Simulation summary

Be$_{2}$Sn$_{2}$P$_{2}$BiSb (#1)
functional: HSE06
ρ$_{calc}$: 5.625 g/cm^3
mean nearest-neighbour distance: 2.352 Å
Bi–neighbour distance averaged over the 2 closest atoms: 2.538 Å
Sb–neighbour distance averaged over the 2 closest atoms: 2.472 Å

ordered CrGaSe$_{1.5}$S$_{1.5}$ (#8)
functional: r2SCAN+rVV10
ρ$_{calc}$: 4.606 g/cm^3
mean nearest-neighbour distance: 2.352 Å
unit cell dimension a: 18.70 Å
lattice constant b: 3.675 Å
cell parameter along the c axis: 6.050 Å
conventional-cell β: 90.93 °

Tl$_{5}$AgO$_{2}$S (#123)
functional: r2SCAN
ρ$_{calc}$: 7.824 g/cm^3
mean nearest-neighbour distance: 2.535 Å
unit cell dimension a: 5.086 Å
cell parameter along the c axis: 9.794 Å
Tl–neighbour distance averaged over the 2 closest atoms: 2.672 Å

TaSn3Te4S2Se2 (Pm)
functional: r2SCAN+rVV10
ρ$_{calc}$: 6.148 g/cm^3
mean nearest-neighbour distance: 2.690 Å
unit cell dimension a: 6.944 Å
lattice constant b: 3.787 Å
cell parameter along the c axis: 13.04 Å
conventional-cell β: 90.25 °

Sc7BiO4S8 (I4mm)
functional: r2SCAN+D3(BJ)
ρ$_{calc}$: 3.989 g/cm^3
mean nearest-neighbour distance: 2.303 Å
unit cell dimension a: 5.188 Å
cell parameter along the c axis: 26.11 Å
Bi–neighbour distance averaged over the 4 closest atoms: 2.291 Å
Sc–neighbour distance averaged over the 4 closest atoms: 2.354 Å

Ir$_{6}$Rh$_{6}$TiAl$_{3}$ (#42)
functional: r2SCAN
ρ$_{calc}$: 14.16 g/cm^3
mean nearest-neighbour distance: 2.676 Å
unit cell dimension a: 7.627 Å
lattice constant b: 7.637 Å
cell parameter along the c axis: 15.30 Å
Al–neighbour distance averaged over the 12 closest atoms: 2.699 Å

Ca$_{3}$ZnCd$_{3}$ (#44)
functional: r2SCAN
ρ$_{calc}$: 4.590 g/cm^3
mean nearest-neighbour distance: 2.956 Å
unit cell dimension a: 3.828 Å
lattice constant b: 4.873 Å
cell parameter along the c axis: 20.28 Å
Zn–neighbour distance averaged over the 2 closest atoms: 2.727 Å

Ni$_{5}$AuInCo (#71)
functional: PBEsol
ρ$_{calc}$: 11.13 g/cm^3
mean nearest-neighbour distance: 2.579 Å
In–neighbour distance averaged over the 12 closest atoms: 2.599 Å
Co–neighbour distance averaged over the 12 closest atoms: 2.599 Å